compound; case; method; remark; E(separated products) − E(separated reactants) [eV]
aminated monoclinic HfO2(001), with 3.8 bridging NH2 and 3.8 bridging OH per nm²; "reaction O-H* + HfCl4 → O-HfCl3* + HCl at a full inhibitor layer of aniline (bound by aniline + NH2* → C6H6N* + NH3; 3.8 per nm²), 1.06 nm² cell"; optB88-vdW//r²SCAN+rVV10; "not checked against measurements; the slab has a lower form"; -0.09